DFT results

We ran r2SCAN + transition-state theory on H_O in a-SnZnO (Sn:Zn = 2:1) (mean value over the sites) (remark: a learned potential made the glass; not checked against measurements) and found that its log10 k$_{hop}$(100 °C) in s⁻¹, minimum-E$_a$ H migration between metal cations, defect charge +1 is -12.1, its log10 k$_{hop}$(250 °C) in s⁻¹, minimum-E$_a$ H migration between metal cations, defect charge +1 is -5.0 and its log10 k$_{hop}$(400 °C) in s⁻¹, minimum-E$_a$ H migration between metal cations, defect charge +1 is -1.1.
When an interstitial O2 molecule in amorphous Ga2O3 (mean over sites beside voids) is calculated with HSE06 + transition-state theory with r2SCAN prefactors (remark: a learned potential made the glass; not checked against measurements; only 4 of 8 sites gave a value; it may sooner change its charge at most sites; a lower hop is often missed; one hop doesn't show how mobile it is), the log10 of the per-second rate of O$_2$ relocation over the lowest barrier, 0 charge state, 100 °C is -26.0, the log10 of the per-second rate of O$_2$ relocation over the lowest barrier, 0 charge state, 250 °C is -15.1 and the log10 of the per-second rate of O$_2$ relocation over the lowest barrier, 0 charge state, 400 °C is -9.1.
When missing oxygen atom in amorphous Sn-Zn oxide with an Sn-to-Zn atomic ratio of 1:2 (mean value over the sites) is calculated with HSE06 + transition-state theory with r2SCAN prefactors (remark: a learned potential made the glass; not checked against measurements), the log10 rate constant (s⁻¹) at 100 °C for the lowest-barrier vacancy migration step, q = +2 is 6.0, the log10 rate constant (s⁻¹) at 250 °C for the lowest-barrier vacancy migration step, q = +2 is 8.0 and the log10 rate constant (s⁻¹) at 400 °C for the lowest-barrier vacancy migration step, q = +2 is 9.0.
When one H atom captured in an O vacancy in a-InGaZnO_x (In:Ga:Zn = 3:2:1) (mean value over the sites) is calculated with DD-PBE0 + transition-state theory with r2SCAN prefactors (remark: a learned potential made the glass; not checked against measurements; in r2SCAN it would probably ionise first at some sites; leaves out hops that are too fast for the theory, which lowers the mean), the log10 k$_{hop}$(400 °C) in s⁻¹, minimum-E$_a$ H migration between metal cations, defect charge +1 is 1.3.
When the fluorine-on-oxygen substitutional defect in InGaZnO$_4$ (amorphous, low density, 5.53 g/cm³) (mean value over the sites) is calculated with HSE06 + transition-state theory with r2SCAN prefactors (remark: a learned potential made the glass; not checked against measurements; a lower hop is often missed; one hop doesn't show how mobile it is), the log₁₀ of the minimum-barrier F site-to-site hop rate (per s), charge +1, at 100 °C is -6.2, the log₁₀ of the minimum-barrier F site-to-site hop rate (per s), charge +1, at 250 °C is -0.6 and the log₁₀ of the minimum-barrier F site-to-site hop rate (per s), charge +1, at 400 °C is 2.5.
We ran HSE06 (relaxed in HSE06) + transition-state theory with r2SCAN prefactors on interstitial H in amorphous In-Ga-Mg oxide (In:Ga:Mg = 1:1:1) (mean over sites) (remark: a learned potential made the glass; not checked against measurements) and found that its log10 of the intersite proton jump rate in Hz at 100 °C, lowest-barrier hop between O sites, charge state +1 is 4.3, its log10 of the intersite proton jump rate in Hz at 250 °C, lowest-barrier hop between O sites, charge state +1 is 6.8 and its log10 of the intersite proton jump rate in Hz at 400 °C, lowest-barrier hop between O sites, charge state +1 is 8.2.
We ran HSE06 + transition-state theory with r2SCAN prefactors on the N$_2$ interstitial in amorphous In-Zn oxide with a cation ratio of In:Zn = 1:5 (mean over sites beside voids) (remark: a learned potential made the glass; not checked against measurements; a lower hop is often missed; one hop doesn't show how mobile it is) and found that its log10 of the per-second rate of N$_2$ relocation over the lowest barrier, 0 charge state, 100 °C is -7.8, its log10 of the per-second rate of N$_2$ relocation over the lowest barrier, 0 charge state, 250 °C is -1.8 and its log10 of the per-second rate of N$_2$ relocation over the lowest barrier, 0 charge state, 400 °C is 1.5.
When a-In-Ga-Zn-O (In:Ga:Zn = 5:1:3) containing an O_i defect (mean value over the sites) is calculated with DD-PBE0 + transition-state theory with r2SCAN prefactors (remark: a learned potential made the glass; not checked against measurements; it may sooner change its charge at most sites; a lower hop is often missed), the log10 of the lowest-barrier rate, s⁻¹, for relocating the O-O bond onto another O pair, charge state 0, T = 100 °C is -6.6, the log10 of the lowest-barrier rate, s⁻¹, for relocating the O-O bond onto another O pair, charge state 0, T = 250 °C is -1.0 and the log10 of the lowest-barrier rate, s⁻¹, for relocating the O-O bond onto another O pair, charge state 0, T = 400 °C is 2.1.
When a-In-Ga-Zn-O (In:Ga:Zn = 2:1:3) containing an O_i defect (mean value over the sites) is calculated with HSE06 + transition-state theory with r2SCAN prefactors (remark: a learned potential made the glass; not checked against measurements; it may sooner change its charge at most sites; a lower hop is often missed), the log10 of the lowest-barrier rate, s⁻¹, for relocating the O-O bond onto another O pair, charge state 0, T = 100 °C is -6.9, the log10 of the lowest-barrier rate, s⁻¹, for relocating the O-O bond onto another O pair, charge state 0, T = 250 °C is -1.1 and the log10 of the lowest-barrier rate, s⁻¹, for relocating the O-O bond onto another O pair, charge state 0, T = 400 °C is 2.1.
When O at an interstitial site in amorphous Ga-Zn oxide (Ga:Zn = 1:5 at. ratio) (mean value over the sites) is calculated with DD-PBE0 + transition-state theory with r2SCAN prefactors (remark: a learned potential made the glass; not checked against measurements; it may sooner change its charge at some sites; a lower hop is often missed), the log10 ν for the lowest-barrier move of the extra oxide ion, ν in s⁻¹, q = -2, at 100 °C is 2.6, the log10 ν for the lowest-barrier move of the extra oxide ion, ν in s⁻¹, q = -2, at 250 °C is 5.7 and the log10 ν for the lowest-barrier move of the extra oxide ion, ν in s⁻¹, q = -2, at 400 °C is 7.4.
We ran DD-PBE0 + transition-state theory with r2SCAN prefactors on interstitial H in amorphous In-Ga oxide (In:Ga = 1:2) (mean over sites) (remark: a learned potential made the glass; not checked against measurements; leaves out hops that are too fast for the theory, which lowers the mean) and found that its log10 of the intersite proton jump rate in Hz at 250 °C, lowest-barrier hop between O sites, charge state +1 is 5.9 and its log10 of the intersite proton jump rate in Hz at 400 °C, lowest-barrier hop between O sites, charge state +1 is 7.5.
We ran HSE06 + transition-state theory with r2SCAN prefactors on interstitial O in amorphous In-Ga-Zn oxide (In:Ga:Zn = 2:1:1) (mean over sites) (remark: a learned potential made the glass; not checked against measurements; it may sooner change its charge at most sites; a lower hop is often missed) and found that its log10 of the lowest-barrier rate, s⁻¹, for relocating the O-O bond onto another O pair, charge state 0, T = 100 °C is -5.8, its log10 of the lowest-barrier rate, s⁻¹, for relocating the O-O bond onto another O pair, charge state 0, T = 250 °C is -0.4 and its log10 of the lowest-barrier rate, s⁻¹, for relocating the O-O bond onto another O pair, charge state 0, T = 400 °C is 2.6.